Simulation summary

LaAgNiZn [R3m], same cell size and shape as LaRhNiZn by PBEsol -> ρ(300 K) 23 micro-ohm cm
AgBO2 [Cc] by M11 -> computed Eg 8.4 eV